When MnRhNiZn (Pmmm, #47) is calculated with GGA-PBEsol, the density is 9.369 g/cm³, the mean distance to the nearest neighbour is 2.530 Å, the lattice constant a is 3.055 Å, the lattice constant b is 4.033 Å, the lattice constant c is 4.055 Å and the mean distance from the Zn site to its 12 nearest neighbours is 2.643 Å.